Relaxed structures from a DFT study of the recoil ejection of Si from the surface of bare C54-TiSi2(001)

They can include metastable forms, forms that only their symmetry keeps from distorting, and reference structures, such as a clean host or a free molecule. Many lattices were held, and may come from another functional. Learned potentials proposed many of the starting structures, and made any amorphous part.

A slab (64 Si and 32 Ti atoms), relaxed in r2SCAN with the first 48 atoms held:
96
Lattice="12.5473 0 0 -1.763 12.492 0 0 0 20.5" pbc="T T F"
Si 4.962 0.254 2
Ti 2.242 0.781 2
Si 12.07 1.307 2
Si 9.447 1.816 2
Ti 6.727 2.342 2
Si 4.008 2.869 2
Si 1.384 3.377 2
Ti 11.212 3.904 2
Si 8.493 4.43 2
Si 5.869 4.939 2
Ti 3.15 5.465 2
Si 0.43 5.992 2
Si 10.354 6.5 2
Ti 7.635 7.027 2
Si 4.915 7.553 2
Si 2.292 8.062 2
Ti -0.428 8.588 2
Si 9.4 9.115 2
Si 6.776 9.623 2
Ti 4.057 10.15 2
Si 1.337 10.676 2
Si -1.286 11.184 2
Ti 8.542 11.711 2
Si 5.822 12.238 2
Ti 0 0 4.127
Si 9.828 0.527 4.127
Si 7.204 1.035 4.127
Ti 4.485 1.562 4.127
Si 1.765 2.088 4.127
Si 11.689 2.596 4.127
Ti 8.97 3.123 4.127
Si 6.25 3.65 4.127
Si 3.627 4.158 4.127
Ti 0.907 4.684 4.127
Si 10.735 5.211 4.127
Si 8.112 5.719 4.127
Ti 5.392 6.246 4.127
Si 2.673 6.773 4.127
Si 0.049 7.281 4.127
Ti 9.877 7.808 4.127
Si 7.157 8.334 4.127
Si 4.534 8.842 4.127
Ti 1.815 9.369 4.127
Si -0.905 9.896 4.127
Si 9.019 10.404 4.127
Ti 6.299 10.931 4.127
Si 3.58 11.457 4.127
Si 0.956 11.965 4.127
Ti 6.274 0 6.246
Ti 2.696 3.123 6.246
Ti -0.882 6.246 6.246
Ti 8.088 9.369 6.246
Si 3.538 0.581 6.292
Si 0.907 1.07 6.262
Si 8.062 2.053 6.263
Si 5.431 2.543 6.293
Si -0.04 3.704 6.292
Si 9.877 4.194 6.262
Ti 7.181 4.684 6.349
Si 4.484 5.176 6.262
Si 1.854 5.666 6.292
Si 8.93 6.826 6.293
Si 6.3 7.316 6.262
Ti 3.603 7.808 6.35
Si 0.907 8.299 6.262
Si 10.824 8.788 6.293
Si 5.353 9.949 6.293
Si 2.722 10.439 6.262
Ti 0.026 10.931 6.35
Si 9.876 11.422 6.263
Si 7.246 11.911 6.293
Ti 10.758 1.561 6.35
Si 11.292 0.034 8.393
Ti 8.606 0.733 8.397
Ti 0.363 2.39 8.397
Si 10.225 3.089 8.393
Si 7.711 3.157 8.393
Ti 5.027 3.855 8.398
Ti 9.334 5.514 8.398
Si 6.648 6.211 8.393
Si 4.135 6.28 8.392
Ti 1.451 6.979 8.398
Ti 5.755 8.636 8.397
Si 3.071 9.336 8.393
Si 0.558 9.404 8.393
Ti 10.42 10.101 8.398
Ti 2.179 11.76 8.397
Si -0.506 12.459 8.393
Si 5.854 1.178 8.468
Si 3.115 1.945 8.468
Si 2.274 4.302 8.467
Si -0.46 5.067 8.468
Si 11.245 7.424 8.468
Si 8.507 8.19 8.469
Si 7.667 10.547 8.468
Si 4.932 11.313 8.468
